[r²SCAN+rVV10] copper(100) [Fm-3m]/zirconia(111) [Fm-3m] interface, coincidence cell 3 (remark: this method failed a lab check: work of separation): work of separation = 0.928 J/m²
[r²SCAN+rVV10] magnesium selenide (100) [Fm-3m]/copper gallium sulfide (110) [I-42d] interface: work of separation = 0.579 J/m², shortest distance across = 2.45 Å, interface dipole = -1.31 eV
[r²SCAN+rVV10] yttrium diboride (10-11) [P6/mmm]/aluminum fluoride (01-12) [R-3c] interface (remark: this method failed a lab check: work of separation): work of separation = 0.880 J/m²
[r²SCAN+rVV10] gallium nitride (111)B [F-43m]/Cu2HgSiSe4(110) [Pmn2_1] interface, coincidence cell 2: work of separation = 0.848 J/m², shortest distance across = 1.93 Å
[r²SCAN+rVV10] LiAlSi(110) [F-43m]/magnesium ditelluride (110) [Pa-3] interface: work of separation = 1.02 J/m², shortest distance across = 2.62 Å, interface dipole = -0.169 eV
[r²SCAN+rVV10] I4/mmm SnF4(001) on I-42m Cu2CdSnTe4(001): work of separation = 0.239 J/m², shortest distance across = 2.36 Å, interface dipole = 1.98 eV
[r²SCAN+rVV10] ruthenium aluminide (100) [Pm-3m]/sodium lutetium sulfide (0001) [R-3m] interface, coincidence cell 4 (remark: this method failed a lab check: work of separation): work of separation = 0.899 J/m²
[r²SCAN+rVV10] tantalum pentoxide (100) [C2/c]/beryllium sulfide (110) [F-43m] interface: work of separation = 1.30 J/m², shortest distance across = 1.59 Å, interface dipole = -0.722 eV
[r²SCAN+rVV10] aluminum(100) [Fm-3m]/Nb3Te(100) [Pm-3n] interface, coincidence cell 3: work of separation = 3.39 J/m², shortest distance across = 2.72 Å, contact potential = 0.562 eV
[r²SCAN+rVV10] carbon(0001) [P6_3/mmc]/beryllium sulfide (110) [F-43m] interface (remark: this method failed a lab check: work of separation): work of separation = 0.264 J/m²
[r²SCAN+rVV10] P-6m2 TaN(10-10) on P4/mmm TaRu(101): work of separation = 3.12 J/m², shortest distance across = 2.03 Å, contact potential = 0.864 eV
[r²SCAN+rVV10] lanthanum(0001) [P6_3/mmc]/BaMg2As2(0001) [P-3m1] interface, coincidence cell 2 (remark: this method failed a lab check: work of separation): work of separation = 1.37 J/m²
[r²SCAN+rVV10] potassium chloride (001)/cerium(001) interface (remark: this method failed a lab check: a work of adhesion's change between two substrates): work of separation = 0.410 J/m², work of adhesion (at most twice the metal's surface energy) = 0.414 J/m², contact angle = 136 degrees
[r²SCAN+rVV10] polar orthorhombic hafnia-type hafnium oxide (110)/indium(101) interface (remark: this method failed a lab check: a work of adhesion's change between two substrates): work of separation = 0.940 J/m², work of adhesion (at most twice the metal's surface energy) = 0.936 J/m², contact angle = 35.7 degrees
[r²SCAN+rVV10] molybdenum diselenide (0001) [P6_3/mmc]/BaAu2O4(110) [I4_1/a] interface: work of separation = 0.245 J/m², shortest distance across = 2.46 Å, interface dipole = -1.51 eV
[r²SCAN+rVV10] calcium fluoride (110)/gold(001) interface (remark: this method failed a lab check: a work of adhesion's change between two substrates): work of separation = 0.500 J/m², work of adhesion (at most twice the metal's surface energy) = 0.499 J/m², contact angle = 130 degrees